{"compound": "CdMoF6", "space_group": "P63/mmc", "method": "PET-OMat-S (machine-learned potential)", "remark": "without LO-TO splitting", "highest optical phonon frequency at Γ [cm^-1]": 629}
{"compound": "SrCuAs", "space_group": "I41md", "method": "PET-OMat-S (machine-learned potential)", "remark": "without LO-TO splitting", "highest optical phonon frequency at Γ [cm^-1]": 192}
{"compound": "Ti4Si2SnPb", "space_group": "P2/m, monoclinic", "method": "MACE-MPA-0 (machine-learned potential)", "remark": "without LO-TO splitting", "highest optical phonon frequency at Γ [cm^-1]": 344}
{"compound": "AuS2Cl", "space_group": "C2221", "method": "PET-OMat-S+D3(BJ) (machine-learned potential)", "remark": "without LO-TO splitting", "highest optical phonon frequency at Γ [cm^-1]": 642}